Calculations on monoclinic AgGaMgSe3 (Cm) with r²SCAN yield a κph,a (300 K, r2SCAN BTE) of 1.50 W m-1 K-1, a κph(300 K) parallel to b from the Peierls–Boltzmann equation at the r²SCAN level of 2.28 W m-1 K-1, a lattice thermal conductivity along [001] at room temperature obtained by solving the BTE with r2SCAN force constants of 1.55 W m-1 K-1, a mean free path above which phonons carry half of the heat at room temperature (Boltzmann transport, r²SCAN) of 40.6 nm, a lattice contribution to the thermal conductivity at room temperature (directional average, single isotope per element, r2SCAN + BTE) of 1.82 W m-1 K-1 and a four-phonon (4ph) share of scattering among the phonons responsible for heat transport at room temperature from the Peierls–Boltzmann equation in r2SCAN of 29.7 %. Calculations on orthorhombic GaLaOSe2 (Pca21) with r²SCAN yield a κph,a (300 K, r2SCAN BTE) of 4.47 W m-1 K-1, a κph(300 K) parallel to b from the Peierls–Boltzmann equation at the r²SCAN level of 2.06 W m-1 K-1, a lattice thermal conductivity along [001] at room temperature obtained by solving the BTE with r2SCAN force constants of 5.25 W m-1 K-1, a mean free path above which phonons carry half of the heat at room temperature (Boltzmann transport, r²SCAN) of 31.7 nm, a lattice contribution to the thermal conductivity at room temperature (directional average, single isotope per element, r2SCAN + BTE) of 3.99 W m-1 K-1 and a four-phonon (4ph) share of scattering among the phonons responsible for heat transport at room temperature from the Peierls–Boltzmann equation in r2SCAN of 6.4 %. With r²SCAN+rVV10, we obtain for cubic beryllium telluride (F-43m) a κph,a (300 K, r2SCAN BTE) of 83.41 W m-1 K-1, a κph(300 K) parallel to b from the Peierls–Boltzmann equation at the r²SCAN level of 83.41 W m-1 K-1, a lattice thermal conductivity along [001] at room temperature obtained by solving the BTE with r2SCAN force constants of 83.41 W m-1 K-1, a mean free path above which phonons carry half of the heat at room temperature (Boltzmann transport, r²SCAN) of 177.2 nm, a lattice contribution to the thermal conductivity at room temperature (directional average, single isotope per element, r2SCAN + BTE) of 169.18 W m-1 K-1 and a four-phonon (4ph) share of scattering among the phonons responsible for heat transport at room temperature from the Peierls–Boltzmann equation in r2SCAN of 10.6 %. With r²SCAN, we obtain for Zr3Al3N (Fd-3m) (remark: without scattering by electrons; metallic, and in good metals electrons carry most of the heat; the lattice part leaves out scattering by electrons, so may be too high) a κph,a (300 K, r2SCAN BTE) of 9.55 W m-1 K-1, a κph(300 K) parallel to b from the Peierls–Boltzmann equation at the r²SCAN level of 9.55 W m-1 K-1, a lattice thermal conductivity along [001] at room temperature obtained by solving the BTE with r2SCAN force constants of 9.55 W m-1 K-1, a lattice contribution to the thermal conductivity at room temperature (directional average, single isotope per element, r2SCAN + BTE) of 9.96 W m-1 K-1 and a highest directional κL at room temperature (r2SCAN) of 9.55 W m-1 K-1. With r²SCAN, we obtain for tetragonal AsCuGa2S2 (I-4m2) a κph,a (300 K, r2SCAN BTE) of 11.43 W m-1 K-1, a κph(300 K) parallel to b from the Peierls–Boltzmann equation at the r²SCAN level of 11.43 W m-1 K-1, a lattice thermal conductivity along [001] at room temperature obtained by solving the BTE with r2SCAN force constants of 7.45 W m-1 K-1, a mean free path above which phonons carry half of the heat at room temperature (Boltzmann transport, r²SCAN) of 148.9 nm, a lattice contribution to the thermal conductivity at room temperature (directional average, single isotope per element, r2SCAN + BTE) of 10.18 W m-1 K-1 and a four-phonon (4ph) share of scattering among the phonons responsible for heat transport at room temperature from the Peierls–Boltzmann equation in r2SCAN of 12.9 %. Calculations on ZnIn2SnP4 (I-42m) with r²SCAN+rVV10 yield a κph,a (300 K, r2SCAN BTE) of 39.70 W m-1 K-1, a κph(300 K) parallel to b from the Peierls–Boltzmann equation at the r²SCAN level of 39.70 W m-1 K-1, a lattice thermal conductivity along [001] at room temperature obtained by solving the BTE with r2SCAN force constants of 39.81 W m-1 K-1, a mean free path above which phonons carry half of the heat at room temperature (Boltzmann transport, r²SCAN) of 469.2 nm, a lattice contribution to the thermal conductivity at room temperature (directional average, single isotope per element, r2SCAN + BTE) of 42.28 W m-1 K-1 and a four-phonon contribution to the total scattering rate of heat-carrying phonons at room temperature (dispersion-corrected r2SCAN) of 21.6 %. Calculations on orthorhombic Ru2Sc7Te2 (Imm2) with r²SCAN (remark: without scattering by electrons or spins; metallic, and in good metals electrons carry most of the heat; the lattice part leaves out scattering by electrons, so may be too high) yield a κph,a (300 K, r2SCAN BTE) of 2.17 W m-1 K-1, a κph(300 K) parallel to b from the Peierls–Boltzmann equation at the r²SCAN level of 1.66 W m-1 K-1, a lattice thermal conductivity along [001] at room temperature obtained by solving the BTE with r2SCAN force constants of 1.80 W m-1 K-1, a lattice contribution to the thermal conductivity at room temperature (directional average, single isotope per element, r2SCAN + BTE) of 1.89 W m-1 K-1 and a lattice contribution to the thermal conductivity at room temperature, maximized over direction (Boltzmann equation, r2SCAN functional) of 2.17 W m-1 K-1. As measured, MgSiO3 (enstatite, Pbca) has a thermal conductivity of 4.34 W/(m K) (293 K) and a thermal conductivity of 4.47 W/(m K) (293 K). With r²SCAN, we obtain for high-temperature clinoenstatite (magnesium metasilicate) a κph,a (300 K, r2SCAN BTE) of 6.87 W m-1 K-1, a κph(300 K) parallel to b from the Peierls–Boltzmann equation at the r²SCAN level of 6.16 W m-1 K-1, a lattice thermal conductivity along [001] at room temperature obtained by solving the BTE with r2SCAN force constants of 11.79 W m-1 K-1, a mean free path above which phonons carry half of the heat at room temperature (Boltzmann transport, r²SCAN) of 33.2 nm, a lattice contribution to the thermal conductivity at room temperature (directional average, single isotope per element, r2SCAN + BTE) of 8.43 W m-1 K-1 and a four-phonon (4ph) share of scattering among the phonons responsible for heat transport at room temperature from the Peierls–Boltzmann equation in r2SCAN of 7.5 %.